crystal; symmetry; system; theory; remark; result
Ni2P2Y; I4/mmm; -; r²SCAN; -; "density ρ 6.40 g/cm^3; E_compound − E_competing phases -9 meV atom⁻¹; cohesive energy E_c 5.13 eV per atom; total DOS at the Fermi energy 0.30 per eV per atom"
GeBr2; P-3m1; -; r2SCAN+D4; -; magnetization M 0.00 μ_B/atom
AlBaO6PbSb; F-43m; (110) facet; r²SCAN; -; surface energy per unit area 0.94 J m-2
GeO3Tl2; P2_1/c; -; r²SCAN; -; r2SCAN high-frequency relative permittivity 4.87
Ni12Ta3Ti; Fmm2; -; r²SCAN; -; "G 86 GPa; Young's modulus 229 GPa"
Ca8O24TcTi7; P-1; (001) facet; r²SCAN; -; surface energy per unit area 1.29 J m-2
Ba2BiO6Sc; Fm-3m; element: O; r²SCAN; -; surface V_O formation energy 0.22 eV
LiSiSm; Pnma; -; vdW-DF-cx; 4f moments left out; magnetization M 0.00 μ_B/atom